Calculated properties

formula, symmetry, method, size of the spin moment per cobalt atom with spin-orbit interaction included [μB], size of the spin moment per platinum atom with spin-orbit interaction included [μB], total spin magnetic moment with spin-orbit coupling [μB per formula unit]
tetragonal Co2Pt3, #139, DFT-r2SCAN, 2.22, 0.34, 5.21